First-principles data

Within DFT (r2SCAN), RbAl2F7 (P2/c) is found to have a net magnetic moment of 0.00 μB per atom.